Computed values

formula & case & method & shortest scandium bond at the most stable domain-wall position [angstrom] & Bader charge of Sc at its most stable site at the domain wall [e] & shortest bond length of Sc in the energetically favored domain [angstrom] & Bader charge on Sc in the energetically favored domain [e] \\
\hline
scandium substituting for aluminum at the 180-degree domain wall on (10-10) in wurtzite AlN & the zigzag inversion boundary IDB*, charge 0, one defect per 185 Å² of wall & r²SCAN+rVV10 & 2.03 & 1.88 & 2.04 & 1.88 \\